Simulation summary

1. TiMgS2 [P6_3/mmc], (10-11) slab: r2SCAN meta-GGA surface energy 1.1 J/m2
2. Sc5ON4 [I4/m], (310) slab: r2SCAN meta-GGA surface energy 1.4 J/m2
3. Mo4Cu2O13 [P-1], (111) slab: r2SCAN meta-GGA surface energy 0.3 J/m2
4. AlZr3N2 [P63/mmc], (10-10) surface: r2SCAN meta-GGA surface energy 1.6 J/m2